| Crystal | Case | Method | Isotropic ¹³C hyperfine coupling a [MHz] | Axial ¹³C hyperfine coupling b (A∥ = a + 2b) [MHz] | Net spin on the atom (in its Voronoi cell) [electrons] |
|---|---|---|---|---|---|
| 4H-SiC | B incorporated on the Si sublattice neighboring Cl incorporated on the C sublattice, 4H polytype, charge +1, spin 1/2, on the hexagonal site of C and the quasi-cubic site of Si, about C1 symmetry, nucleus: C with 4 Si at 1.83 to 1.91 Å, 1.83 Å from the atom with the most spin | DD-PBE0 on HSE06 geometries | 29.7 | 1.49 | 0.028 |